DFT results

initially bare Pd(111), after adsorbing 30.5 F per nm² (0.79 nm² cell) was studied in r2SCAN+rVV10 (remark: a rebuilt layer, which a real surface needn't reach; from a provisional projection; its electronic state is in doubt; r2SCAN+rVV10's magnetism here may be an artefact), where its average back-bond ICOHP to Pd before surface modification (bonds that stay intact, surface Pd that receives 1 added F) equals -0.86 eV and its average back-bond ICOHP to Pd after surface modification (unbroken bonds, surface Pd with 1 added F) equals -0.85 eV.
The reaction Al-O + HF → Al-F + H-O of one molecule with one Al-O bond in MgAl2O4 in non-crystalline form (one site chosen for a low-lying TS, bond length 1.84 Å, attacked Al neighbors: 5 O, leaving O neighbors: 2 Al + 1 Mg, angles to the bond: 94°, 141°) was studied in rev-vdW-DF2 on r2SCAN+rVV10 geometries (remark: barely checked against measurements; a learned potential made the glass; probably about 0.2 eV too low, to judge by coupled cluster on molecules; the search is unsure in glasses with a metal; the attacked bond doesn't fully break), where its energy of the activated complex relative to the free gas and the bare glass equals -0.16 eV and its ΔE‡ relative to the molecule's lowest minimum beside the bond equals 0.29 eV.
The reaction La-O + H2O → La-OH + H-O of one molecule with one La-O bond in La2Hf2O7 in non-crystalline form (single 2.42 Å bond chosen for low ETS, 6 O around the attacked La, 1 Hf and 2 La around the leaving O, whose other bonds make 104° and 131° with this one) was studied in rev-vdW-DF2 on r2SCAN+rVV10 geometries (remark: the same calculation in r2SCAN+rVV10 missed its lab check on reaction energies; a learned potential made the glass; other bonds change too; the search is unsure in glasses with a metal; the attacked bond doesn't fully break; the energy may include a settling of the glass), where its energy of the product minus that of the free molecule plus the empty glass equals -1.08 eV.
Within PBEsol (partly with r2SCAN force constants) + T-matrix and Boltzmann transport, indium-site manganese in zinc-blende InAs (q = -1, S = 5/2, without phonon–carrier scattering, n_def = 1×10²⁰ cm⁻³) (remark: the same calculation in r2SCAN missed its lab check on dopants that give free carriers; the defect's scattering is probably a little low; leaves out scattering by the defect's spin or reorientation; the change in the bonds probably reaches beyond the atoms calculated; the host's gap nearly or wholly closes in this functional) is found to have a relative lowering of the 300 K lattice thermal conductivity of 28 % and a 1/κ_defective − 1/κ_pristine at 300 K of 18 m K/kW.
Within transition-state theory with Eckart tunneling on ωB97M-V//ωB97X-D3(BJ), the gas-phase ligand exchange MoCp2Cl2 + Si2H6 → MoHCp2Cl + SiH3SiH2Cl (remark: not checked against measurements) is found to have a log10(k∞/cm³ molecule⁻¹ s⁻¹) at 100 °C of -33.1, a log10(k∞/cm³ molecule⁻¹ s⁻¹) at 200 °C of -29.3, a log10(k∞/cm³ molecule⁻¹ s⁻¹) at 300 °C of -26.9 and a log10(k∞/cm³ molecule⁻¹ s⁻¹) at 400 °C of -25.1.
AlH(CH3)2* dissociation to AlH(CH3)* and CH3* on Al–Co-terminated CoAl(110) with an adlayer of 14.3 Al atoms nm⁻² (slab area 0.91 × 10⁻¹⁴ cm² per cell) was studied in rev-vdW-DF2 (remark: this method puts whole depositions too far uphill; it may split as it lands), where its ΔE of reaction with adsorbates at infinite separation equals -0.27 eV.
a free-standing brookite TiO2 nanosheet with (111) faces and 6 cation layers (indices in the a, b, c = 9.2, 5.4, 5.1 Å setting, adsorbate-free) was studied in r2SCAN+rVV10 (remark: the same calculation in HSE06 missed its lab check; the k-mesh can miss a band edge), where its ionisation energy I from bulk Ev (mean of top and bottom faces) equals 7.61 eV.
A C atom (bonded to H, 2 C and Hf; one of 5 alike) of intact adsorbed HfCp(NMe2)3 on bare InP(110) (coverage 0.68 per nm²) was studied in PBEsol ΔSCF on r2SCAN+rVV10 geometries (remark: its lab check passed, but had no case like this), where its C 1s BE (vs. E_vac of the adsorbate-free surface, one-point calibration to experiment) equals 290.15 eV.
Mn on Ga's site next to interstitial H in wurtzite GaN [P63mc] (net spin 4 μB at charge +1 and 5 μB at charge 0) was studied in DD-r2SCAN + one-dimensional multiphonon theory with HSE06 coupling (remark: other routes probably dominate; such values missed their lab check badly, and real capture can be far faster), where its σn(T = 300 K) for direct multiphonon capture of an electron at a defect of charge +1 equals 3.7e-22 cm².
Within r2SCAN+rVV10//rev-vdW-DF2, the reaction Ti(CH3)Cp2* → TiCp2* + CH3* on Si/Ti-terminated Ti5Si3(0001) (remark: this method puts whole depositions too far uphill; run without spin, with rev-vdW-DF2's change with spin added; the program warned about an electronic state; an adsorbate's ring lies on the surface, and has nearly left its metal) is found to have a ΔE of reaction with adsorbates at infinite separation of -0.93 eV.
Within r2SCAN on HSE06 geometries, a defect pair of oxygen-site chlorine and oxygen-site carbon in beta-Ga2O3 [C2/m, no. 12] (charge 0, spin 1/2, on the O site with 3 Ga at a mean 1.91 Å and the O site with 4 Ga at a mean 2.01 Å, about Cs symmetry, nucleus: Ga with 5 O at 1.91 to 2.09 Å and 1 C at 2.19 Å, 2.19 Å from the atom with the most spin) (remark: this charge is never the stable one; the isotropic part lacks core polarization; in a test radical the isotropic part was over 25% off the all-electron value) is found to have a ⁶⁹Ga isotropic hyperfine coupling of 333 MHz and a b(⁶⁹Ga) (axial hf term, A∥ = a + 2b) of 34.0 MHz.
A surface Zr atom (bonded to 6 O, and to N of the adsorbate; 1.4 Å below the adsorbate-free surface's top heavy atom; one of 2 alike) beside intact adsorbed N2H4 on bare monoclinic ZrO2(-111) (coverage 0.75 per nm²) was studied in r2SCAN ΔSCF on r2SCAN+rVV10 geometries (remark: its lab check passed, but had no case like this; less sure for a transition metal in a compound), where its zirconium 3d5/2 core-electron binding energy shift (ΔCEBE) from the same level in the substrate equals 0.02 eV, its Zr 3d5/2 core-level shift excluding final-state screening, relative to the same line of the substrate equals -0.04 eV and its Zr 3d5/2 XPS shift due to final-state effects, measured from the substrate's own peak equals 0.06 eV.